r²SCAN predicts that As3SSc8Te4 (R-3m, No. 166) has an interband ε2 (0.5 eV) of 24, an interband ε2 (0.75 eV) of 6.1, an interband ε2 (1 eV) of 3.2, an interband ε2 (1.25 eV) of 5.8, an interband ε2 (1.5 eV) of 12 and an interband ε2 (2 eV) of 8.1. r²SCAN gives Y2IrAu (P4/mmm) an interband ε2 (0.5 eV) of 32, an interband ε2 (0.75 eV) of 23, an interband ε2 (1 eV) of 20, an interband ε2 (1.25 eV) of 7.0, an interband ε2 (1.5 eV) of 6.7 and an interband ε2 (2 eV) of 6.9.